In the lab, NbN (Fm-3m) shows a work function of 4.72 eV (MOCVD film, few at.% C and O). At the r²SCAN level, the (100) surface of NbN (Fm-3m) shows a vacuum work function of 3.0 eV.
At the r²SCAN level, the (311) surface of Ba2BiGaO6 (Fm-3m) shows a vacuum work function of 4.2 eV.
At the r2SCAN+rVV10 level, the (11$\bar{2}$0) face of Cr$_{2}$Al (P$\bar{3}$m1) shows a vacuum work function of 4.7 eV.
According to r²SCAN, the (112) face of CrRu$_{4}$Ga$_{2}$Al (P4/mmm) has a vacuum work function of 4.7 eV.